{"formula": "InAlSb2", "sg": "I-42d", "case": "+3% biaxial strain in the (001) plane", "xc": "PET-MAD-S 1.6+D3(BJ) (machine-learned potential)", "E(ε) − E(0) [meV/atom]": 10.52, "avg. in-plane stress (+ = tension) [GPa]": 1.748}